Q: What does PBEsol give for B1 Ni3 Sr1 (Imma)?
A: The D(E) averaged from about 0.2 eV below to about 0.2 eV above E_F is 0.433 states/eV per atom, the modulus of rigidity (Hill average) is 51.71 GPa, the Hill-averaged Young's modulus is 134.0 GPa, the Voigt-Reuss-Hill Poisson ratio ν_VRH is 0.296, the longitudinal wave speed c_L in a polycrystal is 5.301 km s⁻¹ and the v_t (polycrystal) is 2.855 km s⁻¹.

Q: What does r2SCAN give for As4 Hf1 Mo1 Nb2 (Pmm2) (remark: doubtful: the average over energy may be far from the value at the Fermi level itself, and can even change the other way)?
A: The D(E) averaged from about 0.2 eV below to about 0.2 eV above E_F is 0.244 states/eV per atom.

Task: estimate the PBEsol result for ZrHfCrC (P-6m2).
Answer: D(E) averaged from about 0.2 eV below to about 0.2 eV above E_F 1.013 states/eV per atom, spin polarisation near the Fermi level -24.62 % and maximum atom-resolved spin moment 0.495 Bohr magnetons

Task: estimate the r2SCAN result for Ce1 F1 S1 (P63/mmc).
Answer: D(E) averaged from about 0.2 eV below to about 0.2 eV above E_F 1.793 states/eV per atom, spin polarisation near the Fermi level 99.99 % and maximum atom-resolved spin moment 0.962 Bohr magnetons

Task: estimate the r2SCAN result for h-ZrRuP (remark: doubtful: the average over energy may be far from the value at the Fermi level itself, and can even change the other way).
Answer: D(E) averaged from about 0.2 eV below to about 0.2 eV above E_F 0.611 states/eV per atom

Q: What does r2SCAN give for Fe4 Ni3 (I4/mmm) (-3.6% axial strain in the [001] direction)?
A: The D(E) averaged from about 0.2 eV below to about 0.2 eV above E_F is 0.852 states/eV per atom, the maximum atom-resolved spin moment is 2.870 Bohr magnetons, the E_strain is 7.977 meV per atom and the uniaxial stress σ (positive in tension) is -5.444 GPa.

Task: estimate the r2SCAN result for LiMn2Rh3 (P4/mmm).
Answer: D(E) averaged from about 0.2 eV below to about 0.2 eV above E_F 0.904 states/eV per atom, spin polarisation near the Fermi level 60.42 % and maximum atom-resolved spin moment 3.668 Bohr magnetons

Q: What does WC give for AuIn2 (I4/mcm)?
A: The D(E) averaged from about 0.2 eV below to about 0.2 eV above E_F is 0.386 states/eV per atom.

Task: estimate the HSE06 result for La1 Lu1 Mg2 (Fm-3m).
Answer: D(E) averaged from about 0.2 eV below to about 0.2 eV above E_F 0.776 states/eV per atom and mean magnitude of the group velocity on the Fermi surface 4.613 10⁵ m/s

Q: What does HSE06 give for Hf2Al2C (R-3m)?
A: The D(E) averaged from about 0.2 eV below to about 0.2 eV above E_F is 0.341 states/eV per atom.

Task: estimate the HSE06 result for Pt1 Rh1 V4 (F-43m) ((001) in-plane biaxial strain of +3.6%).
Answer: D(E) averaged from about 0.2 eV below to about 0.2 eV above E_F 0.465 states/eV per atom

Q: What does vdW-DF give for Cd2 Mg1 Se4 Sn1 (Imm2)?
A: The D(E) averaged from about 0.2 eV below to about 0.2 eV above E_F is 0.106 states/eV per atom.

Q: What does PBEsol give for La4O3 (I4/mmm)?
A: The D(E) averaged from about 0.2 eV below to about 0.2 eV above E_F is 0.706 states/eV per atom.

Task: estimate the r²SCAN+rVV10 result for Si1 Ti1 V1 (P4/nmm).
Answer: D(E) averaged from about 0.2 eV below to about 0.2 eV above E_F 0.521 states/eV per atom

Q: What does PBEsol give for Gd1 Ge2 Mg4 Ni1 (R-3m) (fixed GdNiAl4Ge2 cell)?
A: The D(E) averaged from about 0.2 eV below to about 0.2 eV above E_F is 0.434 states/eV per atom, the spin polarisation near the Fermi level is 2.70 % and the maximum atom-resolved spin moment is 6.797 Bohr magnetons.

Task: estimate the WC result for Co4 Ga2 La1 Y2 (C2/m).
Answer: D(E) averaged from about 0.2 eV below to about 0.2 eV above E_F 1.154 states/eV per atom, spin polarisation near the Fermi level -30.33 % and maximum atom-resolved spin moment 0.851 Bohr magnetons

Q: What does r2SCAN give for MgAgAs-type ErNiSb ((110) in-plane biaxial strain of +1%)?
A: The D(E) averaged from about 0.2 eV below to about 0.2 eV above E_F is 2.019 states/eV per atom, the mean magnitude of the group velocity on the Fermi surface is 0.168 10⁵ m/s, the spin polarisation near the Fermi level is -99.11 %, the maximum atom-resolved spin moment is 2.943 Bohr magnetons, the E_strain is 2.568 meV per atom and the average in-plane stress (tensile positive) is 1.876 GPa.

Q: What does r²SCAN+D3(BJ) give for 2H-NbS2 (P63/mmc) (-1% uniaxial strain along [11-20])?
A: The D(E) averaged from about 0.2 eV below to about 0.2 eV above E_F is 0.868 states/eV per atom, the E_strain is 1.039 meV per atom and the uniaxial stress σ (positive in tension) is -1.686 GPa.

Task: estimate the rev-vdW-DF2 result for TiSnPtTe6 (Cm).
Answer: D(E) averaged from about 0.2 eV below to about 0.2 eV above E_F 0.426 states/eV per atom

Q: What does PBEsol+D3(BJ) give for O2 Sb2 Se1 (Immm)?
A: The D(E) averaged from about 0.2 eV below to about 0.2 eV above E_F is 0.092 states/eV per atom.

Q: What does PBEsol give for Ti3Sn (Cmcm) (-4.5% biaxial strain in the (001) plane, other dimensions held)?
A: The D(E) averaged from about 0.2 eV below to about 0.2 eV above E_F is 0.867 states/eV per atom, the E_strain is 72.78 meV per atom and the average in-plane stress (tensile positive) is -16.69 GPa.

Task: estimate the r2SCAN result for As1 Sc4 Se4 (C2/m).
Answer: D(E) averaged from about 0.2 eV below to about 0.2 eV above E_F 0.276 states/eV per atom, modulus of rigidity (Hill average) 45.76 GPa, Hill-averaged Young's modulus 110.9 GPa, Voigt-Reuss-Hill Poisson ratio ν_VRH 0.212, longitudinal wave speed c_L in a polycrystal 5.167 km s⁻¹ and v_t (polycrystal) 3.124 km s⁻¹

Task: estimate the PBEsol+SOC result for Cu3 Ni1 Pt2 (C2/m).
Answer: D(E) averaged from about 0.2 eV below to about 0.2 eV above E_F 0.609 states/eV per atom

Task: estimate the HLE17 result for Co1 Ir1 Mg1 Sn1 (F-43m) ((110) in-plane biaxial strain of +3%).
Answer: D(E) averaged from about 0.2 eV below to about 0.2 eV above E_F 0.469 states/eV per atom, mean magnitude of the group velocity on the Fermi surface 5.842 10⁵ m/s, spin polarisation near the Fermi level -11.79 % and maximum atom-resolved spin moment 1.396 Bohr magnetons

Task: estimate the HSE06 result for Ag6 Ni1 (I4/mmm).
Answer: D(E) averaged from about 0.2 eV below to about 0.2 eV above E_F 0.269 states/eV per atom

Task: estimate the PBEsol result for Fe3 Ni5 (R-3m).
Answer: D(E) averaged from about 0.2 eV below to about 0.2 eV above E_F 0.887 states/eV per atom, spin polarisation near the Fermi level -48.20 % and maximum atom-resolved spin moment 2.486 Bohr magnetons

Q: What does r2SCAN give for Br6 Ir1 Zn1 (R-3)?
A: The D(E) averaged from about 0.2 eV below to about 0.2 eV above E_F is 0.666 states/eV per atom.

Q: What does HSE06 give for C3 Ge3 Si4 (Cm) ((100) in-plane biaxial strain of +0.5%)?
A: The D(E) averaged from about 0.2 eV below to about 0.2 eV above E_F is 0.075 states/eV per atom, the E_strain is 0.570 meV per atom and the average in-plane stress (tensile positive) is 1.139 GPa.

Task: estimate the r2SCAN result for Cr1 Mn3 Ni2 (Amm2) ((001) in-plane biaxial strain of +1.6%).
Answer: D(E) averaged from about 0.2 eV below to about 0.2 eV above E_F 1.293 states/eV per atom, E_strain 7.408 meV per atom and average in-plane stress (tensile positive) 6.928 GPa

Task: estimate the rev-vdW-DF2+SOC result for Zr2Ti3Cr (R-3m).
Answer: D(E) averaged from about 0.2 eV below to about 0.2 eV above E_F 1.581 states/eV per atom, maximum atom-resolved spin moment 1.436 Bohr magnetons and maximum absolute site-resolved orbital moment m_orb 0.017 Bohr magnetons

Task: estimate the r2SCAN result for C2 Pd1 U2 (I4/mmm).
Answer: D(E) averaged from about 0.2 eV below to about 0.2 eV above E_F 0.974 states/eV per atom, spin polarisation near the Fermi level 60.50 % and maximum atom-resolved spin moment 1.370 Bohr magnetons

Task: estimate the PBEsol result for Cr4AlGa (Cmmm).
Answer: D(E) averaged from about 0.2 eV below to about 0.2 eV above E_F 0.852 states/eV per atom